Crystal & Symmetry & Case & Theory & Result \\
\hline
D023 ZrAl₃ & I4/mmm, No. 139 & gallium-for-aluminum substitution (site 2 of 3), 4.17% Ga & SCAN & DOS within ~0.4 eV of EF 0.249 states/eV per atom \\
zirconium molybdenum selenide ZrMoSe₄ & P6̄m2, No. 187 & neutral zirconium-on-molybdenum antisite defect, 24-atom cell & LDA & DOS within ~0.4 eV of EF 0.488 states/eV per atom \\
ZrMoN2 & P-6m2 & W substituting for Mo, 12.5% W & PBEsol & DOS within ~0.4 eV of EF 0.405 states/eV per atom \\
vanadium sulfide VS₂ & - & hafnium-for-vanadium substitution in a sheet, 1 in 12 & PBEsol & DOS within ~0.4 eV of EF 0.549 states/eV per atom; spin polarisation in the vicinity of the Fermi level 0.30 %; largest on-site spin moment 0.439 Bohr magnetons \\